{"compound": "Ca2Pt4GaAl3", "space_group": "P-4m2", "method": "r2SCAN meta-GGA", "absorption of a small sphere in water (400 to 700 nm) [μm²/μm³]": 28, "absorption of a small sphere in water (700 to 1350 nm) [μm²/μm³]": 4.1}
{"compound": "CaNi2Rh3", "space_group": "P6/mmm, hexagonal", "method": "r2SCAN meta-GGA", "absorption of a small sphere in water (400 to 700 nm) [μm²/μm³]": 12, "absorption of a small sphere in water (700 to 1350 nm) [μm²/μm³]": 3.1}
{"compound": "Mg2RuGa3", "space_group": "Cmcm, orthorhombic", "method": "r2SCAN meta-GGA", "absorption of a small sphere in water (400 to 700 nm) [μm²/μm³]": 11, "absorption of a small sphere in water (700 to 1350 nm) [μm²/μm³]": 6.1}
{"compound": "Mg4PtGa3", "space_group": "Pmm2, orthorhombic", "method": "r2SCAN meta-GGA", "absorption of a small sphere in water (400 to 700 nm) [μm²/μm³]": 12, "absorption of a small sphere in water (700 to 1350 nm) [μm²/μm³]": 3.2}
{"compound": "La2Zn3Ga5", "space_group": "Ibam, orthorhombic", "method": "r2SCAN meta-GGA", "absorption of a small sphere in water (400 to 700 nm) [μm²/μm³]": 11, "absorption of a small sphere in water (700 to 1350 nm) [μm²/μm³]": 5.0}
{"compound": "Y2Ir3CuGa4", "space_group": "P-4m2, tetragonal", "method": "r2SCAN meta-GGA", "absorption of a small sphere in water (400 to 700 nm) [μm²/μm³]": 19, "absorption of a small sphere in water (700 to 1350 nm) [μm²/μm³]": 5.3}
{"compound": "Ti3PtAl2C", "space_group": "Fd-3m, cubic", "method": "r2SCAN meta-GGA", "absorption of a small sphere in water (400 to 700 nm) [μm²/μm³]": 16, "absorption of a small sphere in water (700 to 1350 nm) [μm²/μm³]": 5.4}
{"compound": "TiSnNbO6", "space_group": "P-31c, trigonal", "method": "r2SCAN+U", "absorption of a small sphere in water (400 to 700 nm) [μm²/μm³]": 4.8, "absorption of a small sphere in water (700 to 1350 nm) [μm²/μm³]": 20}
{"compound": "Y6C2NTe3", "space_group": "C2/m, monoclinic", "method": "r2SCAN meta-GGA", "absorption of a small sphere in water (400 to 700 nm) [μm²/μm³]": 10, "absorption of a small sphere in water (700 to 1350 nm) [μm²/μm³]": 2.3}
{"compound": "MgZrRh4Zn2", "space_group": "P4/mmm", "method": "r2SCAN meta-GGA", "absorption of a small sphere in water (400 to 700 nm) [μm²/μm³]": 13, "absorption of a small sphere in water (700 to 1350 nm) [μm²/μm³]": 5.9}
{"compound": "HfTi3P4", "space_group": "P3m1, trigonal", "method": "r2SCAN meta-GGA", "absorption of a small sphere in water (400 to 700 nm) [μm²/μm³]": 15, "absorption of a small sphere in water (700 to 1350 nm) [μm²/μm³]": 5.0}
{"compound": "ErNiP", "space_group": "P63/mmc", "method": "r2SCAN meta-GGA", "absorption of a small sphere in water (400 to 700 nm) [μm²/μm³]": 21, "absorption of a small sphere in water (700 to 1350 nm) [μm²/μm³]": 7.4}
{"compound": "Th2Rh5Ge2", "space_group": "P4/mmm", "method": "r2SCAN meta-GGA", "absorption of a small sphere in water (400 to 700 nm) [μm²/μm³]": 15, "absorption of a small sphere in water (700 to 1350 nm) [μm²/μm³]": 3.8}
{"compound": "ZrW2B4", "space_group": "Immm, orthorhombic", "method": "r2SCAN meta-GGA", "absorption of a small sphere in water (400 to 700 nm) [μm²/μm³]": 14, "absorption of a small sphere in water (700 to 1350 nm) [μm²/μm³]": 4.5}
{"compound": "Y2IrSi2", "space_group": "P4/mbm, tetragonal", "method": "r2SCAN meta-GGA", "absorption of a small sphere in water (400 to 700 nm) [μm²/μm³]": 11, "absorption of a small sphere in water (700 to 1350 nm) [μm²/μm³]": 6.6}
{"compound": "YCo3Cu2", "space_group": "P6/mmm, hexagonal", "method": "r2SCAN meta-GGA", "absorption of a small sphere in water (400 to 700 nm) [μm²/μm³]": 15, "absorption of a small sphere in water (700 to 1350 nm) [μm²/μm³]": 4.8}
{"compound": "Mg2Zn3Ga3", "space_group": "Pmmm, orthorhombic", "method": "r2SCAN meta-GGA", "absorption of a small sphere in water (400 to 700 nm) [μm²/μm³]": 4.4, "absorption of a small sphere in water (700 to 1350 nm) [μm²/μm³]": 1.7}
{"compound": "LaIrPtAl5", "space_group": "Imm2, orthorhombic", "method": "r2SCAN meta-GGA", "absorption of a small sphere in water (400 to 700 nm) [μm²/μm³]": 18, "absorption of a small sphere in water (700 to 1350 nm) [μm²/μm³]": 5.4}
{"compound": "Sr2NiRh3As4", "space_group": "P-4m2", "method": "r2SCAN meta-GGA", "absorption of a small sphere in water (400 to 700 nm) [μm²/μm³]": 29, "absorption of a small sphere in water (700 to 1350 nm) [μm²/μm³]": 7.2}
{"compound": "Ca4RhN", "space_group": "C2/c", "method": "r2SCAN meta-GGA", "absorption of a small sphere in water (400 to 700 nm) [μm²/μm³]": 26, "absorption of a small sphere in water (700 to 1350 nm) [μm²/μm³]": 12}
{"compound": "Ni3CuAl2", "space_group": "Cmmm, orthorhombic", "method": "r2SCAN meta-GGA", "absorption of a small sphere in water (400 to 700 nm) [μm²/μm³]": 21, "absorption of a small sphere in water (700 to 1350 nm) [μm²/μm³]": 4.6}
{"compound": "Pd2CuAg", "space_group": "P4/mmm, tetragonal", "method": "r2SCAN meta-GGA", "absorption of a small sphere in water (400 to 700 nm) [μm²/μm³]": 22, "absorption of a small sphere in water (700 to 1350 nm) [μm²/μm³]": 5.4}
{"compound": "La2Ni3CuSi4", "space_group": "P-4m2, tetragonal", "method": "r2SCAN meta-GGA", "absorption of a small sphere in water (400 to 700 nm) [μm²/μm³]": 18, "absorption of a small sphere in water (700 to 1350 nm) [μm²/μm³]": 7.9}
{"compound": "IrGeAs", "space_group": "P2_1/c, monoclinic", "method": "r2SCAN meta-GGA", "absorption of a small sphere in water (400 to 700 nm) [μm²/μm³]": 4.9, "absorption of a small sphere in water (700 to 1350 nm) [μm²/μm³]": 1.8}